Computed values

SrOHCl (P6_3mc, No. 186) by DFT-r2SCAN => atomic volume 18.6 Å³/atom
Rh3Cr2 (Cmcm, No. 63), double counting: fixed, bands: pbesol, kelvin: 300 by PBEsol+DMFT at 300 K with a fixed double counting => proportion of states on the magnetic ions at the poorer edge of the DMFT band gap, defined as 0 if the gap is absent or set by a broad band 0.00 %
Ba7Hf(BO3)6 (R-3) by DFT-HSE06 => calculated E_g (direct) 6.06 eV
Li5Ni3N3 (P-62m) by DFT-r2SCAN => formation energy from the elements -0.41 eV atom⁻¹
cubic ZrCoF6(100) surface by DFT-r2SCAN => E_vac − E_VBM 6.75 eV
Rb2Mg3H8 (R-3m) by DFT-r2SCAN => compression modulus 26 GPa
V6AlGe (Pm-3) by DFT-r2SCAN => shear elastic modulus 56 GPa, Young's modulus 153 GPa
Ga2CoFe5 (R3m, No. 160) by DFT-r2SCAN => maximum on-site magnetic moment 2.77 Bohr magnetons, net magnetization 1.70 T, abs(P(E_F)) 48 %, energy of the lowest non-ferromagnetic order relative to the ferromagnetic state 48 meV per magnetic atom
NiVAs (Pnma, No. 62) by PBEsol+DMFT at 600 K with a fixed double counting => proportion of states on the magnetic ions at the poorer edge of the DMFT band gap, defined as 0 if the gap is absent or set by a broad band 0.00 %
Sc2OSe2 (C2/m, No. 12) by DFT-r2SCAN => D_calc 4.32 g cm⁻³, E_compound − E_competing phases 44 meV atom⁻¹, cohesive energy 5.75 eV atom⁻¹
Ti3CrS6 (R-3, No. 148) by PBEsol+DMFT at 600 K with a fixed double counting => proportion of states on the magnetic ions at the poorer edge of the DMFT band gap, defined as 0 if the gap is absent or set by a broad band 0.00 %
V2SiC (P6_3/mmc, No. 194) by r2SCAN+DMFT at 600 K with a fixed double counting, paramagnetic => E_g (DMFT, paramagnetic) 0.0 eV, DMFT mass enhancement 1.20, largest single-axis instantaneous local moment from dynamical mean-field theory 1.74 Bohr magnetons, maximum persistent local moment μ_loc (one Cartesian component, paramagnetic DMFT) 0.10 Bohr magnetons
stannite-type SnHgCu2Te4 by DFT-HSE06 => calculated E_g (direct) 0.39 eV, bandgap calculated with spin–orbit coupling (SOC) 0.14 eV
Ruddlesden-Popper Ba2ZrO4 (I4/mmm) by DFT-HSE06 => calculated E_g (direct) 4.79 eV
CoFe4Si (P4/mmm, No. 123) by PBEsol+DMFT at 600 K with a fixed double counting => proportion of states on the magnetic ions at the poorer edge of the DMFT band gap, defined as 0 if the gap is absent or set by a broad band 0.00 %, mean long-time local moment on iron in dynamical mean-field theory 1.45 Bohr magnetons
Al2NbTi3(11-20) surface (P-3m1, No. 164) by DFT-PBEsol => surface energy γ 2.17 J m⁻²